First-principles data

crystal & space group & case & functional & remark & ⁶³Cu quadrupole coupling constant CQ [MHz] \\
\hline
monoclinic HfO2 & P21/c & La on Hf's site next to interstitial Cu, charge +1, spin 1/2, about C1 symmetry, nucleus: Cu with 4 O at 1.91 to 1.92 Å and 2 Hf at 2.56 Å, part of the defect and with the most spin & DD-PBE0 on HSE06 geometries & not checked against measurements & 14.4 \\